Task: estimate the HSE06 result for an Au interstitial defect in β-Si₃N₄ [P6₃/m] (atoms exchanged with reservoirs of the pure elements) (remark: a lower state may be missing; not checked against measurements).
Answer: energy of defect formation with the Fermi level at the gap centre 4.51 eV, defect charge state q (EF at midgap) 1 e, ΔEf(q = +1) with the Fermi energy at the VBM 1.63 eV, ΔEf(q = 0) with the Fermi energy at the VBM 4.93 eV and ΔEf(q = -1) with the Fermi energy at the VBM 8.37 eV

Task: estimate the rev-vdW-DF2 with HSE06 band edges result for a Cl-for-P substitution in InP (atoms exchanged with reservoirs of the pure elements) (remark: not checked against measurements).
Answer: energy of defect formation with the Fermi level at the gap centre -0.29 eV and defect charge state q (EF at midgap) 2 e

Task: estimate the rev-vdW-DF2 with HSE06 band edges result for an Er-for-Si substitution in sinoite (Si₂ON₂) (atoms exchanged with reservoirs of the pure elements) (remark: not converged with the cell's size; the guest's 4f shell is frozen; not checked against measurements).
Answer: energy of defect formation with the Fermi level at the gap centre 1.12 eV and defect charge state q (EF at midgap) -1 e

Q: What does rev-vdW-DF2 with HSE06 band edges give for interstitial Ru in Pb2ZrTiO6 [R3m] (with the pure elements as reservoirs) (remark: a lower state may be missing; not checked against measurements)?
A: The energy of defect formation with the Fermi level at the gap centre is 2.63 eV and the defect charge state q (EF at midgap) is 2 e.